DFT results

Bi3Sb2Se (space group P-3m1), on the lattice of Bi3Sb2Te | r²SCAN | mean nearest-neighbour (NN) spacing 3.177 Å | mean Se-site bond distance (CN = 6) 3.180 Å
B6Sb5P (space group P31m), sheared by +4.5% between the [11-20] and [0001] axes | r²SCAN | mean nearest-neighbour (NN) spacing 2.130 Å | shortest center-to-vertex distance in the P coordination polyhedron 1.978 Å | longest center-to-vertex distance in the P coordination polyhedron 2.005 Å
zinc-blende MgTe, +2% [001] uniaxial strain, lateral dimensions fixed | r²SCAN | mean nearest-neighbour (NN) spacing 2.818 Å | shortest center-to-vertex distance in the Mg coordination polyhedron 2.818 Å | longest center-to-vertex distance in the Mg coordination polyhedron 2.818 Å
RaAu2Br6 (space group Immm), cell parameters taken from RaAu2Cl6 | PBEsol | mean nearest-neighbour (NN) spacing 2.505 Å | d_avg (Br site to first-shell neighbours) 2.474 Å
HfIr (space group P4/mmm), cell parameters taken from NbIr | r²SCAN | mean nearest-neighbour (NN) spacing 2.800 Å | mean Hf-site bond distance (CN = 12) 2.820 Å
HgSnAsSb (space group I2_12_12_1), cell parameters taken from CdSnAsSb | r²SCAN | mean nearest-neighbour (NN) spacing 2.703 Å | mean Hg-site bond distance (CN = 4) 2.740 Å
FeCo3Pd2 (space group P2/m), cell parameters taken from FeCo3Ni2 | PBEsol | mean nearest-neighbour (NN) spacing 2.376 Å | mean Pd-site bond distance (CN = 12) 2.478 Å
Cs2CaI4 (space group I4/mmm), +1.6% biaxial strain parallel to (001), zero out-of-plane strain | r²SCAN | mean nearest-neighbour (NN) spacing 3.326 Å | shortest center-to-vertex distance in the Ca coordination polyhedron 3.114 Å | longest center-to-vertex distance in the Ca coordination polyhedron 3.117 Å